Simulation summary

AM05 run on PTa2 (Pnma) finished: D(E) averaged from about 0.4 eV below to about 0.4 eV above EF = 0.553 states/eV per atom
PBEsol run on Ge2Pd (Cmce) finished: D(E) averaged from about 0.4 eV below to about 0.4 eV above EF = 0.347 states/eV per atom
r2SCAN run on C6NbSi3Ti2 (P3m1) finished: D(E) averaged from about 0.4 eV below to about 0.4 eV above EF = 0.247 states/eV per atom
r2SCAN run on Al6Co5Ir (Cmmm) finished: D(E) averaged from about 0.4 eV below to about 0.4 eV above EF = 0.417 states/eV per atom, Voigt–Reuss–Hill shear modulus = 132.1 GPa, Hill-averaged Young's modulus = 326.6 GPa, isotropic Poisson ratio (VRH) = 0.236, polycrystalline P-wave velocity = 7.053 km/s, polycrystalline transverse sound velocity = 4.146 km/s